DFT results

## KMgCuS2 (space group P2/c)
DFT (LDA) results
directionally averaged hole effective mass (harmonic mean): 1.370 m_0

## Ba₂H₂O₂ClBr (space group P3m1)
DFT-PBEsol results
remark: doubtful
directionally averaged hole effective mass (harmonic mean): 3.535 m_0